{"formula": "interstitial Si near the interface of SiO2 on Si(001) (model 3)", "case": "d = 2.3 Å into a-SiO2 (interface 1), coordination 2 O + 2 Si for charge +2 and 3 Si for charge -2", "xc": "HSE06", "remark": "one site in one model; one charge is only metastable; includes a wider rearrangement of the stack; the defect moves or rebonds away from this site; not converged with the cell's size; its depth differs with its charge; this method missed its lab check", "+1/0 trap level above the valence band edge of amorphous SiO2 [eV]": 1.83, "conduction band minimum of amorphous SiO2 minus the (+1/0) charge transition level [eV]": 5.64, "0/-1 CTL with respect to the VBM of Si [eV]": 2.73, "CTL (0/-1) depth below the Si CBM [eV]": -1.60, "0/-1 trap level above the valence band edge of amorphous SiO2 [eV]": 6.18, "conduction band minimum of amorphous SiO2 minus the (0/-1) charge transition level [eV]": 1.30}
{"formula": "V_Si near the SiO2/4H-SiC(1-100) interface", "case": "in 4H-SiC, d = 5.5 Å from interface 1, site CN = 4 (C)", "xc": "HSE06", "remark": "one site in one model; this method missed its lab check", "-2/-3 trap level above the valence band edge of amorphous SiO2 [eV]": 5.08, "conduction band minimum of amorphous SiO2 minus the (-2/-3) charge transition level [eV]": 2.40}
{"formula": "near-interface O interstitial in the m-HfO2(001)/a-SiO2 stack", "case": "2.1 Å into the monoclinic HfO2 from interface 1, bonded to 1 O at charge +2, bonded to 1 Hf + 2 Si at charge -2", "xc": "HSE06", "remark": "one site in one model; a metastable level; includes a wider rearrangement of the stack; the defect moves or rebonds away from this site; not converged with the cell's size; this method missed its lab check", "-1/-2 trap level above the valence band edge of amorphous SiO2 [eV]": 2.50, "conduction band minimum of amorphous SiO2 minus the (-1/-2) charge transition level [eV]": 4.97}
{"formula": "Ge vacancy near the relaxed Si0.25Ge0.75(001)/SiO2 interface", "case": "at a depth of 3.3 Å in the Si0.25Ge0.75 from interface 2, with 3 Ge + 1 Si as nearest neighbors", "xc": "HSE06", "remark": "one site in one model; one charge is only metastable; a nearby site is lower; a lower state of another sort isn't counted; this method missed its lab check", "-2/-3 trap level above the valence band edge of amorphous SiO2 [eV]": 5.52, "conduction band minimum of amorphous SiO2 minus the (-2/-3) charge transition level [eV]": 1.96}